amorphous InGaZnO4 with a low mass density of 4.75 g cm⁻³, O atom (bonded to 2 In and 1 Ga; 3.19 Å from the defect) at an O vacancy (charge 0; the missing O was bonded to 3 In and 1 Ga; nearest metals In at 1.6 Å, In at 2.2 Å, In at 2.5 Å, Ga at 2.6 Å and Zn at 3.4 Å) by HSE06 on r²SCAN geometries (remark: such values missed their lab check; a learned potential made the glass) -> C_Q (e²qQ/h) of ¹⁷O 4.98 MHz